Calculated properties

Ta₃W₂Ti in #123 by r2SCAN → out-of-plane (c-axis) ρλ product 17.11 10⁻¹⁶ Ω m²
epsilon-FeSi-type nickel monosilicide, +1.2% uniaxial strain along [111] by HSE06 → density of electronic states g(E) within roughly 0.2 eV on either side of the Fermi level 0.248 states/eV per atom, total energy per atom referenced to zero strain 1.118 meV per atom, stress along the uniaxial loading direction (positive for tension) 2.455 GPa
SrAu2Ga in R-3m by r2SCAN → density of electronic states g(E) within roughly 0.2 eV on either side of the Fermi level 0.412 states/eV per atom, Fermi-surface average of vF 8.456 10⁵ m/s, GH 24.02 GPa, aggregate Young's modulus Y (VRH) 63.91 GPa, Poisson's ratio νH in the Hill approximation 0.331, polycrystalline longitudinal elastic wave velocity vl 3.135 km s⁻¹
IrNi in #166 by r2SCAN → mean atomic volume 13 Å^3/atom
AuZn₂AlTe₄ in #121 by r2SCAN → formation energy -0.5 eV atom⁻¹
MgGa₂Se₂Te₂ in #5, +2% biaxial strain in the (100) plane, other dimensions held by HSE06 → theoretical band-gap energy 2.2 eV
MgGe2I6 in C2/m by vdW-DF-C09 → electron effective mass m* 0.50 m₀
LiSr₂CuO₄ in #123 by PBEsol (remark: without LO-TO splitting) → ω_max(Γ) 584 cm⁻¹
PtAl₄Sn in #123, on the lattice of PtAl4Ge by optB88-vdW → theoretical band-gap energy 0.0 eV
TiPdSi in #187 by HSE06 → density of electronic states g(E) within roughly 0.4 eV on either side of the Fermi level 0.351 states/eV per atom, GH 75.96 GPa, aggregate Young's modulus Y (VRH) 199.7 GPa, elastic stiffness c11 313.8 GPa, elastic stiffness c12 178.5 GPa, elastic stiffness c13 95.62 GPa
CsCd₄P₃ in #123 by r2SCAN (remark: without LO-TO splitting) → ω_max(Γ) 265 cm⁻¹
In₃Ga₃AlAs₇ in #160 by r2SCAN (remark: without LO-TO splitting) → ω_max(Γ) 370 cm⁻¹
HfSnO4 in P2/c by PBEsol → mean atomic volume 14 Å^3/atom
Li₂Ga₂S₃Se in #5 by SCAN → orientationally averaged effective hole mass (harmonic average) 0.603 m₀
InAlO₃ in #160 by LDA → GH 91.48 GPa, aggregate Young's modulus Y (VRH) 238.8 GPa, elastic stiffness c11 310.9 GPa, elastic stiffness c12 161.6 GPa, elastic stiffness c13 137.0 GPa
Ta₂Nb₂CN in #156 by BEEF-vdW → density of electronic states g(E) within roughly 0.2 eV on either side of the Fermi level 0.401 states/eV per atom